DFT results

[HSE06] Ni5GaAs (space group P4/mmm, #123), Co on the As site, 1 of 4 replaced: density of states within about 0.4 eV of the Fermi level = 0.320 states/eV per atom, spin polarisation near the Fermi level = -12.38 %, net spin moment of the cell = 8.546 μB, largest spin moment on one atom = 2.214 μB
[HISS] Nb6WIr (space group Amm2), Sn substituting for Nb (site 2 of 4), 8.33% Sn: density of states within about 0.4 eV of the Fermi level = 0.444 states/eV per atom
[LDA] MnFeNi5Ga (space group Amm2): density of states within about 0.4 eV of the Fermi level = 1.155 states/eV per atom, spin polarisation near the Fermi level = -10.65 %, largest spin moment on one atom = 2.741 μB
[HSE12] fcc gold, In on a lattice site, 1 of 27 replaced (remark: doubtful): density of states within about 0.4 eV of the Fermi level = 0.184 states/eV per atom
[HISS] Cu4Al3 (space group R-3, #148), neutral antisite Cu on the Al sublattice, supercell of 28 atoms: density of states within about 0.4 eV of the Fermi level = 0.141 states/eV per atom
[r²SCAN] Ba2AgZn7 (space group P-4m2, #115), Cd on the Zn site (site 3 of 5), 1 of 28 replaced: density of states within about 0.4 eV of the Fermi level = 0.573 states/eV per atom
[r²SCAN] Ti2RhGa3 (space group P63/mmc, #194), Pb on the Ga site (11-fold site), 1 of 18 replaced: density of states within about 0.4 eV of the Fermi level = 0.557 states/eV per atom
[HSE06] Ca3RhZn3 (space group P-1, #2), neutral Ca vacancy defect (7-fold site), supercell of 28 atoms: density of states within about 0.4 eV of the Fermi level = 0.432 states/eV per atom
[r2SCAN+SOC] FeZn2Al6 (space group P31m, #157): density of states within about 0.4 eV of the Fermi level = 0.379 states/eV per atom
[PBEsol] Mn6CN2 (space group P-31m, #162), S on the N site, 1 of 6 replaced: density of states within about 0.4 eV of the Fermi level = 0.892 states/eV per atom, spin polarisation near the Fermi level = 12.23 %, net spin moment of the cell = 32.12 μB, largest spin moment on one atom = 1.845 μB
[GFN1-xTB (tight binding)] Ge2Si3C3 (space group Pm, #6), N on the C site (site 1 of 3), 1 of 12 replaced: density of states within about 0.4 eV of the Fermi level = 0.193 states/eV per atom
[HSE06] Pt7PdGe3Si5 (space group Pm, #6): density of states within about 0.4 eV of the Fermi level = 0.211 states/eV per atom
[vdW-DF3-opt1] MoPt6Pd (space group P4/mmm): density of states within about 0.4 eV of the Fermi level = 0.982 states/eV per atom
[WC] MgCr4S8 (space group R-3m, #166), Ti on the Cr site (site 2 of 2), 1 of 8 replaced: density of states within about 0.4 eV of the Fermi level = 0.429 states/eV per atom, spin polarisation near the Fermi level = 84.43 %, net spin moment of the cell = 18.09 μB, largest spin moment on one atom = 2.728 μB
[r2SCAN-L] ScZrRuAg (space group P4mm): density of states within about 0.4 eV of the Fermi level = 0.812 states/eV per atom
[optB86b-vdW] auricupride (AuCu3): density of states within about 0.4 eV of the Fermi level = 0.290 states/eV per atom
[r2SCAN+rVV10] Ni4In2SnBi5 (space group P-42m, #111): density of states within about 0.4 eV of the Fermi level = 0.510 states/eV per atom, energy of mixing from Ni2InSn3 and Ni2InBi3 in the P42/mcm structure = 23.26 meV/atom
[r²SCAN] Co5Cu2Al7 (space group P4/mmm): density of states within about 0.4 eV of the Fermi level = 0.379 states/eV per atom
[BEEF-vdW] CoNi2AgAl4 (space group P4/mmm), neutral Ni-on-Ag antisite, 32-atom cell: density of states within about 0.4 eV of the Fermi level = 0.450 states/eV per atom, spin polarisation near the Fermi level = -12.80 %, largest spin moment on one atom = 0.737 μB
[PBEsol] B2 VTc: density of states within about 0.4 eV of the Fermi level = 0.561 states/eV per atom
[HSE06] Zr6RuTe2 (space group P31m), neutral Zr vacancy (13-fold site), 27-atom cell: density of states within about 0.4 eV of the Fermi level = 0.634 states/eV per atom
[optB86b-vdW] HfZrPtTe6 (space group P3m1, #156): density of states within about 0.4 eV of the Fermi level = 0.299 states/eV per atom
[HSE03] hexagonal hafnium diboride: density of states within about 0.4 eV of the Fermi level = 0.091 states/eV per atom
[rMS-RPBEl] YbOs2 (space group P63/mmc, #194), Y on the Yb site, 1 of 12 replaced: density of states within about 0.4 eV of the Fermi level = 0.955 states/eV per atom
[LDA] CuIn2Bi2 (space group C2/c, #15), Cd on the In site, 1 of 12 replaced: density of states within about 0.4 eV of the Fermi level = 0.388 states/eV per atom
[SOGGA] Pd8AgZn2 (space group C2/m), neutral Ag-on-Pd antisite (site 1 of 4), 33-atom cell: density of states within about 0.4 eV of the Fermi level = 0.777 states/eV per atom
[LDA] PdNiGe (space group P4/nmm), Mo substituting for Pd, 25% Mo: density of states within about 0.4 eV of the Fermi level = 0.636 states/eV per atom
[r²SCAN] TiAgCuAl9 (space group P4mm, #99), neutral Al vacancy defect (next to 8 Al, 2 Cu and 2 Ti), supercell of 24 atoms: density of states within about 0.4 eV of the Fermi level = 0.445 states/eV per atom
[MS0] HoAg2In (space group Fm-3m, #225): density of states within about 0.4 eV of the Fermi level = 1.374 states/eV per atom, spin polarisation near the Fermi level = -70.35 %, largest spin moment on one atom = 3.503 μB
[HSEsol] Hf3Cu2Al7 (space group R-3m, #166): density of states within about 0.4 eV of the Fermi level = 0.284 states/eV per atom
[LDA] Y4AlCl5 (space group P-1, #2), neutral Cl vacancy defect (site 3 of 3), supercell of 30 atoms: density of states within about 0.4 eV of the Fermi level = 0.473 states/eV per atom
[HSE06] Nb2NiAl3 (space group P63/mmc, #194): density of states within about 0.4 eV of the Fermi level = 0.322 states/eV per atom